SevenNet-l3i5+D3(BJ) (machine-learned potential) predicts that the (010) facet of magnesium mercury zinc selenide (Mg2HgZnSe4) in Cm, no. 8 (d_slab = 10.5 Å) has a γ_surf of 0.5 J m-2.

optB88-vdW gives Zr2CSi in Pmc21, no. 26 a density of states N(E) averaged over approximately EF ± 0.4 eV of 0.317 states/eV per atom.

DFT-PBE gives an As dopant on a S site (As_S) (site 1 of 4) in Cd2Be3S4Te in Cm, no. 8 (1 out of 12) a density of states N(E) averaged over approximately EF ± 0.4 eV of 0.098 states/eV per atom.

DFT-PBEsol gives the (100) facet of calcium palladium germanide (Ca2Pd2Ge) in Fdd2, no. 43 (d_slab = 9.9 Å) a WF of 3.5 eV.

DFT-PBE predicts that MgGeO3 in C2/m, no. 12 has an electron effective mass m* of 0.31 m_e.

RPBE gives a sheet of HfSnTeSSe2 (remark: doubtful) an ionization potential (IP) of 5.7 eV.

DFT-PBE predicts that a Se dopant on a Sb site (Se_Sb) (next to 1 Ge and 3 Sn) in SnGeSb2 in R3m, no. 160 (25% Se substitution) has a density of states N(E) averaged over approximately EF ± 0.4 eV of 0.405 states/eV per atom.

DFT-PBEsol predicts that a neutral Si antisite on the Ge site (Si_Ge) (next to 1 Ge, 1 Si and 2 Sn) in SnSi2Ge3 in Cm, no. 8 (supercell size: 36 atoms) has a mean radial displacement of the defect's first coordination shell (positive outward) of -0.035 Å and a displacement d_max of the most displaced host atom of 0.040 Å.